crystal, space group, case, method, remark, result
monoclinic Fr₂Ga₂Sb₂O, "C2/m, monoclinic", -, DFT (r2SCAN), -, orientationally averaged effective hole mass (harmonic average) 1.237 m_0
cubic Ba₃PCl₃, "Pm3̄m, cubic", -, PBEsol+D3(BJ)+SOC, -, orientationally averaged effective hole mass (harmonic average) 0.334 m_0
hexagonal ScSeF, "P6₃/mmc, hexagonal", -, AM05, -, orientationally averaged effective hole mass (harmonic average) 0.445 m_0; Voigt–Reuss–Hill shear modulus 54.20 GPa; Young's modulus (Voigt–Reuss–Hill average) 138.6 GPa; elastic stiffness c11 181.7 GPa; elastic stiffness c12 100.0 GPa
rhombohedral Ag₂PtF₆, "R3̄, rhombohedral", -, DFT (PBEsol), doubtful, orientationally averaged effective hole mass (harmonic average) 4.547 m_0
AgAlCl3Br, P1, -, r2SCAN+D3(BJ)-ATM, doubtful, orientationally averaged effective hole mass (harmonic average) 2.441 m_0
tetragonal ordered YGa₀.₅Al₀.₅N₂, "I4̄, tetragonal", lattice fixed to that of In₂GaAlN₄, SCAN, doubtful, orientationally averaged effective hole mass (harmonic average) 1.820 m_0
ZnSn3O4, Pmm2, -, rVV10, -, orientationally averaged effective hole mass (harmonic average) 0.712 m_0; Voigt–Reuss–Hill shear modulus 17.33 GPa; Young's modulus (Voigt–Reuss–Hill average) 44.03 GPa; ν_VRH 0.270
monoclinic Ba₂CaGeTe₄, "P2/m, monoclinic", -, MVS, doubtful, orientationally averaged effective hole mass (harmonic average) 0.532 m_0
monoclinic RbLiMgO₂, "C2/m, monoclinic", -, DFT (PBEsol), doubtful, orientationally averaged effective hole mass (harmonic average) 3.005 m_0
InAl4As2Sb3, Cm, -, DFT (r2SCAN), -, orientationally averaged effective hole mass (harmonic average) 0.207 m_0
cubic Ca₆ZrSe₈, "Fm3̄m, cubic", -, DFT (PBEsol), -, orientationally averaged effective hole mass (harmonic average) 0.462 m_0; Voigt–Reuss–Hill shear modulus 29.97 GPa; Young's modulus (Voigt–Reuss–Hill average) 73.76 GPa; elastic stiffness c11 101.5 GPa; elastic stiffness c12 17.72 GPa
monoclinic La₂YCu₃O₆, "C2/m, monoclinic", -, DFT (r2SCAN), doubtful, orientationally averaged effective hole mass (harmonic average) 2.051 m_0
monoclinic Pb₃Sn₂CdTe₆, "C2/m, monoclinic", -, DFT (r2SCAN), doubtful: the gap is so narrow that the bands may be inverted, orientationally averaged effective hole mass (harmonic average) 0.142 m_0
monoclinic ordered CdBr₁.₂₅Cl₀.₇₅, "Pm, monoclinic", -, r2SCAN+D3(BJ), -, orientationally averaged effective hole mass (harmonic average) 1.586 m_0; highest Γ-point phonon frequency of the simulation cell 219.0 cm^-1; ΔH_mix relative to CdBr₂ (R3̄m) and CdCl₂ (R3̄m) 3.233 meV atom⁻¹
tetragonal KCuH₂, "I4̄2d, tetragonal", -, MS1, -, orientationally averaged effective hole mass (harmonic average) 0.715 m_0
monoclinic LiTaF₆, "C2/m, monoclinic", -, TASK, doubtful, orientationally averaged effective hole mass (harmonic average) 4.165 m_0
orthorhombic ZrGe₂C₃, "Imm2, orthorhombic", -, TASK, -, orientationally averaged effective hole mass (harmonic average) 0.579 m_0
orthorhombic ordered Mg₀.₅Cd₀.₅Se₀.₇₅S₀.₂₅, "Imm2, orthorhombic", -, DFT (r2SCAN), -, orientationally averaged effective hole mass (harmonic average) 0.442 m_0; highest Γ-point phonon frequency of the simulation cell 241.5 cm^-1; ΔH_mix relative to MgCdS₂ (I41/amd) and MgCdSe₂ (I41/amd) 8.918 meV atom⁻¹
beta-BaHfP₂O₈, -, -, r2SCAN+rVV10, doubtful, orientationally averaged effective hole mass (harmonic average) 2.776 m_0
K2Pd3Se4, Fmmm, -, DFT (PBEsol), -, orientationally averaged effective hole mass (harmonic average) 0.673 m_0; Voigt–Reuss–Hill shear modulus 8.25 GPa; Young's modulus (Voigt–Reuss–Hill average) 22.05 GPa; ν_VRH 0.337; polycrystalline longitudinal elastic wave velocity vl 2.521 km/s
cubic Fr₂NaGaF₆, "Fm3̄m, cubic", -, mTASK, doubtful, orientationally averaged effective hole mass (harmonic average) 3.888 m_0
ScCuSnS3, Cmc21, -, r2SCAN+rVV10, -, orientationally averaged effective hole mass (harmonic average) 0.928 m_0
MgNb2O2F8, C2/m, -, r2SCAN+D3(BJ), doubtful, orientationally averaged effective hole mass (harmonic average) 5.638 m_0
orthorhombic Li₂SrGeSe₂S₂, "Fmm2, orthorhombic", -, EV93, -, orientationally averaged effective hole mass (harmonic average) 0.849 m_0